DFT results

Compound	Symmetry	Theory	Result
Y4Pt3Au	Pmm2	r2SCAN	average QTAIM charge of Y 1.75 e; average QTAIM charge of Pt -1.80 e; average QTAIM charge of Au -1.58 e
K2NaInAs2	Ibam	r2SCAN+rVV10	average QTAIM charge of K 0.76 e; average QTAIM charge of Na 0.79 e; average QTAIM charge of In 0.63 e; average QTAIM charge of As -1.47 e